TM predicts that Mn2CoAl (space group F-43m) (remark: doubtful: the moment doesn't fit the electron count, so bands are partly filled on this k-mesh) has a maximum local spin moment of 3.450 μB. CAM-B3LYP gives a neutral vacancy on the In sublattice (V_{In}) (site 1 of 8) in In₈P₇Sb (space group R3m) (periodic cell with 48 atoms) a maximum local spin moment of 0.556 μB. DFT-PBEsol gives the (110) surface of Sc5RhIn4 (space group P4/mmm) (8.9 Å film) a maximum local spin moment of 0.001 μB. r²SCAN+rVV10 gives AgCrP2S6 (space group P2/c) (remark: not the ground state) a maximum local spin moment of 2.885 μB.